Simulation summary

Q: What does DFT-r2SCAN give for Sc3Ir4Ga in Pmmm?
A: The permittivity at 633 nm (ε1) is -2.5 and the permittivity at 633 nm (ε2) is 15.

Task: estimate the DFT-r2SCAN result for orthorhombic Mg5AgAu6 in Immm, No. 71.
Answer: permittivity at 633 nm (ε1) -26 and permittivity at 633 nm (ε2) 15

Q: What does DFT-r2SCAN give for hexagonal TiTaGaC in P6_3mc, No. 186?
A: The permittivity at 633 nm (ε1) is 4.6 and the permittivity at 633 nm (ε2) is 19.

Q: What does DFT-r2SCAN give for tetragonal GeP in I4mm?
A: The permittivity at 633 nm (ε1) is 2.8 and the permittivity at 633 nm (ε2) is 13.

Q: What does DFT-r2SCAN give for hexagonal YFe6Sn6 in P6/mmm, No. 191?
A: The permittivity at 633 nm (ε1) is 5.7 and the permittivity at 633 nm (ε2) is 23.

Task: estimate the DFT-r2SCAN result for cubic Sc2RuAu in Fm-3m, No. 225.
Answer: permittivity at 633 nm (ε1) -2.0 and permittivity at 633 nm (ε2) 9.9

Task: estimate the r2SCAN+rVV10 result for monoclinic AgGe5Te6 in C2/m, No. 12.
Answer: permittivity at 633 nm (ε1) -12 and permittivity at 633 nm (ε2) 45

Q: What does r2SCAN+rVV10 give for rhombohedral CaLaTeSe in R3m, No. 160?
A: The permittivity at 633 nm (ε1) is 2.4 and the permittivity at 633 nm (ε2) is 2.0.

Q: What does r2SCAN+rVV10 give for monoclinic BaPtP in P2_1/c, No. 14?
A: The permittivity at 633 nm (ε1) is 3.0 and the permittivity at 633 nm (ε2) is 15.

Task: estimate the DFT-r2SCAN result for hexagonal W2Co3Si in P6_3/mmc, No. 194.
Answer: permittivity at 633 nm (ε1) 3.4 and permittivity at 633 nm (ε2) 26

Q: What does DFT-r2SCAN give for tetragonal MnZn2 in I4/mmm, No. 139?
A: The permittivity at 633 nm (ε1) is -7.8 and the permittivity at 633 nm (ε2) is 18.

Task: estimate the DFT-r2SCAN result for Re6CoPd in P-6m2.
Answer: permittivity at 633 nm (ε1) 9.5 and permittivity at 633 nm (ε2) 30

Q: What does DFT-r2SCAN give for monoclinic La3Pd2Au4 in C2/m, No. 12?
A: The permittivity at 633 nm (ε1) is -0.92 and the permittivity at 633 nm (ε2) is 7.9.

Q: What does DFT-r2SCAN give for tetragonal BaMg2ZnGe in I4mm, No. 107?
A: The permittivity at 633 nm (ε1) is -3.9 and the permittivity at 633 nm (ε2) is 24.

Q: What does DFT-r2SCAN give for MgPd4Te in Amm2?
A: The permittivity at 633 nm (ε1) is -3.8 and the permittivity at 633 nm (ε2) is 21.

Q: What does DFT-r2SCAN give for ZrGeSb in P4/nmm?
A: The permittivity at 633 nm (ε1) is 15 and the permittivity at 633 nm (ε2) is 20.